Calculated properties

| crystal | space group | functional | result | measured |
|---|---|---|---|---|
| orthorhombic FeSi2 | - | Boltzmann equation in r2SCAN | share of the lattice thermal conductivity that is tunnelling between modes at 300 K by the Boltzmann equation in r2SCAN 3.00 %; ratio of the best direction's lattice thermal conductivity to the worst's at 300 K by the Boltzmann equation in r2SCAN 1.02; lattice thermal conductivity in its worst direction at 300 K by the Boltzmann equation in r2SCAN 26.59 W/(m K); mean width of the phonons, as a share of their frequency, at 300 K by the Boltzmann equation in r2SCAN 0.30 %; mean lattice thermal conductivity in r2SCAN at 300 K 26.91 W/(m K) | thermal conductivity 11.5 W/(m K) (293 K) |
| Mg2SiO4 | Cmc21 | Boltzmann equation in r2SCAN | share of the lattice thermal conductivity that is tunnelling between modes at 300 K by the Boltzmann equation in r2SCAN 8.21 %; ratio of the best direction's lattice thermal conductivity to the worst's at 300 K by the Boltzmann equation in r2SCAN 2.07; lattice thermal conductivity in its worst direction at 300 K by the Boltzmann equation in r2SCAN 6.77 W/(m K); mean width of the phonons, as a share of their frequency, at 300 K by the Boltzmann equation in r2SCAN 2.51 %; mean lattice thermal conductivity in r2SCAN at 300 K 9.9 W/(m K) | Mg2SiO4 (forsterite, Pnma): thermal conductivity 5.03 W/(m K) (293 K) |
| ScP3O9 | Cc | Boltzmann equation in r2SCAN | share of the lattice thermal conductivity that is tunnelling between modes at 300 K by the Boltzmann equation in r2SCAN 34.79 %; ratio of the lattice thermal conductivity in r2SCAN at 300 K in the best direction to that in the worst 1.3; lattice thermal conductivity in r2SCAN at 300 K in the worst direction 1.41 W/(m K); mean width of the phonons, as a share of their frequency, in r2SCAN at 300 K 3.6 %; mean lattice thermal conductivity at 300 K by the Boltzmann equation in r2SCAN 1.59 W/(m K) | - |
| Cu2AgSnP7 (copper silver tin phosphide) | P21 | Boltzmann equation in r2SCAN | share of the lattice thermal conductivity that is tunnelling between modes at 300 K by the Boltzmann equation in r2SCAN 7.17 %; ratio of the best direction's lattice thermal conductivity to the worst's at 300 K by the Boltzmann equation in r2SCAN 1.40; lattice thermal conductivity in its worst direction at 300 K by the Boltzmann equation in r2SCAN 1.58 W/(m K); mean width of the phonons, as a share of their frequency, at 300 K by the Boltzmann equation in r2SCAN 1.68 %; mean lattice thermal conductivity at 300 K by the Boltzmann equation in r2SCAN 1.83 W/(m K) | - |
| In2AlSb3 (indium aluminum antimonide) | I-4m2 | Boltzmann equation in r2SCAN+rVV10 | share of the lattice thermal conductivity that is tunnelling between modes at 300 K by the Boltzmann equation in r2SCAN 0.62 %; ratio of the lattice thermal conductivity in r2SCAN with dispersion forces at 300 K in the best direction to that in the worst 1.7; lattice thermal conductivity in r2SCAN with dispersion forces at 300 K in the worst direction 8.02 W/(m K); mean width of the phonons, as a share of their frequency, in r2SCAN with dispersion forces at 300 K 0.8 %; mean lattice thermal conductivity at 300 K by the Boltzmann equation in r2SCAN 11.76 W/(m K) | - |
| rhombohedral Ca3SiO5 | R3m | Boltzmann equation in r2SCAN | share of the lattice thermal conductivity that is tunnelling between modes at 300 K by the Boltzmann equation in r2SCAN 20.82 %; ratio of the best direction's lattice thermal conductivity to the worst's at 300 K by the Boltzmann equation in r2SCAN 1.11; lattice thermal conductivity in its worst direction at 300 K by the Boltzmann equation in r2SCAN 2.64 W/(m K); mean width of the phonons, as a share of their frequency, at 300 K by the Boltzmann equation in r2SCAN 2.76 %; mean lattice thermal conductivity at 300 K by the Boltzmann equation in r2SCAN 2.82 W/(m K) | - |
| CaAl2O4 (calcium aluminum oxide) | P21/c | Boltzmann equation in r2SCAN | share of the lattice thermal conductivity that is tunnelling between modes at 300 K by the Boltzmann equation in r2SCAN 31.19 %; mean width of the phonons, as a share of their frequency, at 300 K by the Boltzmann equation in r2SCAN 2.11 % | - |
| GdLuO3 | C2 | Boltzmann equation in r2SCAN | share of the lattice thermal conductivity that is tunnelling between modes at 300 K by the Boltzmann equation in r2SCAN 6.67 %; mean width of the phonons, as a share of their frequency, at 300 K by the Boltzmann equation in r2SCAN 1.57 % | - |
| MgCo2O4 | P4122 | Boltzmann equation in r2SCAN | share of the lattice thermal conductivity that is tunnelling between modes at 300 K by the Boltzmann equation in r2SCAN 1.70 %; mean width of the phonons, as a share of their frequency, at 300 K by the Boltzmann equation in r2SCAN 0.59 % | - |
| CuAlTeS | Cc | Boltzmann equation in r2SCAN | share of the lattice thermal conductivity that is tunnelling between modes at 300 K by the Boltzmann equation in r2SCAN 1.17 %; ratio of the lattice thermal conductivity in r2SCAN at 300 K in the best direction to that in the worst 1.3; lattice thermal conductivity in r2SCAN at 300 K in the worst direction 6.08 W/(m K); mean width of the phonons, as a share of their frequency, in r2SCAN at 300 K 2.2 %; mean lattice thermal conductivity at 300 K by the Boltzmann equation in r2SCAN 6.90 W/(m K) | - |
| RbK3Hg4Sb4Te10Se2 | P1 | Boltzmann equation in r2SCAN | share of the lattice thermal conductivity that is tunnelling between modes at 300 K by the Boltzmann equation in r2SCAN 39.00 %; ratio of the best direction's lattice thermal conductivity to the worst's at 300 K by the Boltzmann equation in r2SCAN 1.94; lattice thermal conductivity in its worst direction at 300 K by the Boltzmann equation in r2SCAN 0.17 W/(m K); mean width of the phonons, as a share of their frequency, at 300 K by the Boltzmann equation in r2SCAN 7.20 %; mean lattice thermal conductivity in r2SCAN at 300 K 0.26 W/(m K) | - |
| Be2NiO3 | P-4m2 | Boltzmann equation in r2SCAN | share of the lattice thermal conductivity that is tunnelling between modes at 300 K by the Boltzmann equation in r2SCAN 0.20 %; ratio of the best direction's lattice thermal conductivity to the worst's at 300 K by the Boltzmann equation in r2SCAN 3.31; lattice thermal conductivity in its worst direction at 300 K by the Boltzmann equation in r2SCAN 41.37 W/(m K); mean width of the phonons, as a share of their frequency, at 300 K by the Boltzmann equation in r2SCAN 0.23 %; mean lattice thermal conductivity in r2SCAN at 300 K 105.0 W/(m K) | - |
| Heusler Ru2TiSi | - | Boltzmann equation in r2SCAN | share of the lattice thermal conductivity that is tunnelling between modes at 300 K by the Boltzmann equation in r2SCAN 1.00 %; ratio of the best direction's lattice thermal conductivity to the worst's at 300 K by the Boltzmann equation in r2SCAN 1.00; lattice thermal conductivity in its worst direction at 300 K by the Boltzmann equation in r2SCAN 33.27 W/(m K); mean width of the phonons, as a share of their frequency, at 300 K by the Boltzmann equation in r2SCAN 0.30 %; mean lattice thermal conductivity at 300 K by the Boltzmann equation in r2SCAN 33.27 W/(m K) | - |
| AgIn2AsTe2 | I-4m2 | Boltzmann equation in r2SCAN+rVV10 | share of the lattice thermal conductivity that is tunnelling between modes at 300 K by the Boltzmann equation in r2SCAN 4.21 %; ratio of the best direction's lattice thermal conductivity to the worst's at 300 K by the Boltzmann equation in r2SCAN 1.80; lattice thermal conductivity in its worst direction at 300 K by the Boltzmann equation in r2SCAN 1.28 W/(m K); mean width of the phonons, as a share of their frequency, at 300 K by the Boltzmann equation in r2SCAN 4.75 %; mean lattice thermal conductivity in r2SCAN with dispersion forces at 300 K 1.97 W/(m K) | - |
| cubic Mg3N2 | - | Boltzmann equation in r2SCAN | share of the lattice thermal conductivity that is tunnelling between modes at 300 K by the Boltzmann equation in r2SCAN 7.22 %; ratio of the best direction's lattice thermal conductivity to the worst's at 300 K by the Boltzmann equation in r2SCAN 1.00; lattice thermal conductivity in its worst direction at 300 K by the Boltzmann equation in r2SCAN 14.47 W/(m K); mean width of the phonons, as a share of their frequency, at 300 K by the Boltzmann equation in r2SCAN 1.07 %; mean lattice thermal conductivity at 300 K by the Boltzmann equation in r2SCAN 14.47 W/(m K) | - |
| α-Bi2Te3 | - | Boltzmann equation in r2SCAN+rVV10 | share of the lattice thermal conductivity that is tunnelling between modes at 300 K by the Boltzmann equation in r2SCAN 5.15 %; ratio of the best direction's lattice thermal conductivity to the worst's at 300 K by the Boltzmann equation in r2SCAN 2.99; lattice thermal conductivity in its worst direction at 300 K by the Boltzmann equation in r2SCAN 0.74 W/(m K); mean width of the phonons, as a share of their frequency, at 300 K by the Boltzmann equation in r2SCAN 2.12 %; mean lattice thermal conductivity at 300 K by the Boltzmann equation in r2SCAN 1.72 W/(m K) | thermal conductivity 1.5 W/(m K) |
| CsTlZnSiTe4 | C2/c | Boltzmann equation in r2SCAN | share of the lattice thermal conductivity that is tunnelling between modes at 300 K by the Boltzmann equation in r2SCAN 52.41 %; mean width of the phonons, as a share of their frequency, at 300 K by the Boltzmann equation in r2SCAN 6.35 % | - |
| CuCdAlTe3 (copper cadmium aluminum telluride) | Cm | Boltzmann equation in r2SCAN+rVV10 | share of the lattice thermal conductivity that is tunnelling between modes at 300 K by the Boltzmann equation in r2SCAN 0.97 %; ratio of the best direction's lattice thermal conductivity to the worst's at 300 K by the Boltzmann equation in r2SCAN 1.28; lattice thermal conductivity in its worst direction at 300 K by the Boltzmann equation in r2SCAN 4.98 W/(m K); mean width of the phonons, as a share of their frequency, at 300 K by the Boltzmann equation in r2SCAN 1.45 %; mean lattice thermal conductivity at 300 K by the Boltzmann equation in r2SCAN 5.53 W/(m K); mean lattice thermal conductivity in r2SCAN with dispersion forces at 300 K in grains of 20 nm 1.45 W/(m K) | - |
| CuBe3AlO5 (copper beryllium aluminum oxide) | P3m1 | Boltzmann equation in r2SCAN | share of the lattice thermal conductivity that is tunnelling between modes at 300 K by the Boltzmann equation in r2SCAN 0.20 %; ratio of the best direction's lattice thermal conductivity to the worst's at 300 K by the Boltzmann equation in r2SCAN 3.37; lattice thermal conductivity in its worst direction at 300 K by the Boltzmann equation in r2SCAN 34.32 W/(m K); mean width of the phonons, as a share of their frequency, at 300 K by the Boltzmann equation in r2SCAN 0.40 %; mean lattice thermal conductivity at 300 K by the Boltzmann equation in r2SCAN 88.54 W/(m K) | - |
| BeB2S4 | Pc | Boltzmann equation in r2SCAN | share of the lattice thermal conductivity that is tunnelling between modes at 300 K by the Boltzmann equation in r2SCAN 0.34 %; ratio of the best direction's lattice thermal conductivity to the worst's at 300 K by the Boltzmann equation in r2SCAN 1.31; lattice thermal conductivity in its worst direction at 300 K by the Boltzmann equation in r2SCAN 37.64 W/(m K); mean width of the phonons, as a share of their frequency, at 300 K by the Boltzmann equation in r2SCAN 0.39 %; mean lattice thermal conductivity in r2SCAN at 300 K 43.1 W/(m K) | - |
| Cs2TlCuVTe4 | Pna21 | Boltzmann equation in r2SCAN | share of the lattice thermal conductivity that is tunnelling between modes at 300 K by the Boltzmann equation in r2SCAN 35.04 %; mean width of the phonons, as a share of their frequency, at 300 K by the Boltzmann equation in r2SCAN 4.90 % | - |
| Cu2HgSiSe4 | Pmn21 | Boltzmann equation in r2SCAN | share of the lattice thermal conductivity that is tunnelling between modes at 300 K by the Boltzmann equation in r2SCAN 10.03 %; ratio of the best direction's lattice thermal conductivity to the worst's at 300 K by the Boltzmann equation in r2SCAN 1.34; lattice thermal conductivity in its worst direction at 300 K by the Boltzmann equation in r2SCAN 1.03 W/(m K); mean width of the phonons, as a share of their frequency, at 300 K by the Boltzmann equation in r2SCAN 4.27 %; mean lattice thermal conductivity at 300 K by the Boltzmann equation in r2SCAN 1.15 W/(m K); mean lattice thermal conductivity in r2SCAN at 300 K in grains of 20 nm 0.47 W/(m K) | - |
| BeGaBO4 | I-4 | Boltzmann equation in r2SCAN | share of the lattice thermal conductivity that is tunnelling between modes at 300 K by the Boltzmann equation in r2SCAN 0.24 %; ratio of the best direction's lattice thermal conductivity to the worst's at 300 K by the Boltzmann equation in r2SCAN 1.28; lattice thermal conductivity in its worst direction at 300 K by the Boltzmann equation in r2SCAN 57.07 W/(m K); mean width of the phonons, as a share of their frequency, at 300 K by the Boltzmann equation in r2SCAN 0.51 %; mean lattice thermal conductivity at 300 K by the Boltzmann equation in r2SCAN 62.32 W/(m K) | - |
| CuAu-type CuInS2 | - | Boltzmann equation in r2SCAN | share of the lattice thermal conductivity that is tunnelling between modes at 300 K by the Boltzmann equation in r2SCAN 0.68 %; ratio of the best direction's lattice thermal conductivity to the worst's at 300 K by the Boltzmann equation in r2SCAN 1.17; lattice thermal conductivity in its worst direction at 300 K by the Boltzmann equation in r2SCAN 8.54 W/(m K); mean width of the phonons, as a share of their frequency, at 300 K by the Boltzmann equation in r2SCAN 1.80 %; mean lattice thermal conductivity at 300 K by the Boltzmann equation in r2SCAN 9.52 W/(m K) | CuInS2 (chalcopyrite, I-42d): thermal conductivity 0.037 W/(cm K), or 3.7 W/(m K) |
| AlSbO4 | P2/c | Boltzmann equation in r2SCAN | share of the lattice thermal conductivity that is tunnelling between modes at 300 K by the Boltzmann equation in r2SCAN 1.19 %; ratio of the best direction's lattice thermal conductivity to the worst's at 300 K by the Boltzmann equation in r2SCAN 1.35; lattice thermal conductivity in its worst direction at 300 K by the Boltzmann equation in r2SCAN 21.05 W/(m K); mean width of the phonons, as a share of their frequency, at 300 K by the Boltzmann equation in r2SCAN 0.67 %; mean lattice thermal conductivity at 300 K by the Boltzmann equation in r2SCAN 24.37 W/(m K) | - |
| ordered Al2CSe0.5S0.5 | I-4 | Boltzmann equation in r2SCAN | share of the lattice thermal conductivity that is tunnelling between modes at 300 K by the Boltzmann equation in r2SCAN 0.29 %; ratio of the best direction's lattice thermal conductivity to the worst's at 300 K by the Boltzmann equation in r2SCAN 1.07; lattice thermal conductivity in its worst direction at 300 K by the Boltzmann equation in r2SCAN 32.61 W/(m K); mean width of the phonons, as a share of their frequency, at 300 K by the Boltzmann equation in r2SCAN 0.35 %; mean lattice thermal conductivity in r2SCAN at 300 K 33.4 W/(m K) | - |
| SrLa2C6 | P21 | Boltzmann equation in r2SCAN | share of the lattice thermal conductivity that is tunnelling between modes at 300 K by the Boltzmann equation in r2SCAN 8.24 %; ratio of the best direction's lattice thermal conductivity to the worst's at 300 K by the Boltzmann equation in r2SCAN 1.21; lattice thermal conductivity in its worst direction at 300 K by the Boltzmann equation in r2SCAN 2.77 W/(m K); mean width of the phonons, as a share of their frequency, at 300 K by the Boltzmann equation in r2SCAN 2.60 %; mean lattice thermal conductivity at 300 K by the Boltzmann equation in r2SCAN 3.01 W/(m K) | - |
| ZnGeO3 ilmenite | - | Boltzmann equation in r2SCAN | share of the lattice thermal conductivity that is tunnelling between modes at 300 K by the Boltzmann equation in r2SCAN 3.87 %; ratio of the best direction's lattice thermal conductivity to the worst's at 300 K by the Boltzmann equation in r2SCAN 1.49; lattice thermal conductivity in r2SCAN at 300 K in the worst direction 7.20 W/(m K); mean width of the phonons, as a share of their frequency, at 300 K by the Boltzmann equation in r2SCAN 1.80 %; mean lattice thermal conductivity at 300 K by the Boltzmann equation in r2SCAN 9.49 W/(m K) | - |
| rhombohedral SnTe | - | Boltzmann equation in r2SCAN | share of the lattice thermal conductivity that is tunnelling between modes at 300 K by the Boltzmann equation in r2SCAN 3.58 %; ratio of the best direction's lattice thermal conductivity to the worst's at 300 K by the Boltzmann equation in r2SCAN 1.21; lattice thermal conductivity in its worst direction at 300 K by the Boltzmann equation in r2SCAN 1.61 W/(m K); mean width of the phonons, as a share of their frequency, at 300 K by the Boltzmann equation in r2SCAN 3.54 %; mean lattice thermal conductivity in r2SCAN at 300 K 1.83 W/(m K) | SnTe (Fm-3m): thermal conductivity 9.1 W/(m K) (300 K) |
| ZnGa2GeN4 | Pmn21 | Boltzmann equation in r2SCAN | share of the lattice thermal conductivity that is tunnelling between modes at 300 K by the Boltzmann equation in r2SCAN 0.24 %; ratio of the best direction's lattice thermal conductivity to the worst's at 300 K by the Boltzmann equation in r2SCAN 1.09; lattice thermal conductivity in its worst direction at 300 K by the Boltzmann equation in r2SCAN 89.44 W/(m K); mean width of the phonons, as a share of their frequency, at 300 K by the Boltzmann equation in r2SCAN 0.44 %; mean lattice thermal conductivity at 300 K by the Boltzmann equation in r2SCAN 93.07 W/(m K); mean lattice thermal conductivity in r2SCAN at 300 K in grains of 20 nm 9.6 W/(m K) | - |
| Ga4SiO8 | C2/m | Boltzmann equation in r2SCAN | share of the lattice thermal conductivity that is tunnelling between modes at 300 K by the Boltzmann equation in r2SCAN 4.24 %; ratio of the best direction's lattice thermal conductivity to the worst's at 300 K by the Boltzmann equation in r2SCAN 2.18; lattice thermal conductivity in r2SCAN at 300 K in the worst direction 7.50 W/(m K); mean width of the phonons, as a share of their frequency, at 300 K by the Boltzmann equation in r2SCAN 2.37 %; mean lattice thermal conductivity at 300 K by the Boltzmann equation in r2SCAN 11.33 W/(m K) | - |
| gamma-In2Se3 | P61 | Boltzmann equation in r2SCAN+rVV10 | share of the lattice thermal conductivity that is tunnelling between modes at 300 K by the Boltzmann equation in r2SCAN 12.08 %; ratio of the best direction's lattice thermal conductivity to the worst's at 300 K by the Boltzmann equation in r2SCAN 1.02; lattice thermal conductivity in its worst direction at 300 K by the Boltzmann equation in r2SCAN 1.26 W/(m K); mean width of the phonons, as a share of their frequency, at 300 K by the Boltzmann equation in r2SCAN 3.01 %; mean lattice thermal conductivity at 300 K by the Boltzmann equation in r2SCAN 1.27 W/(m K) | In2Se3 (α1, hexagonal): thermal conductivity 1.05 W/(m K) (300 K, lattice part) |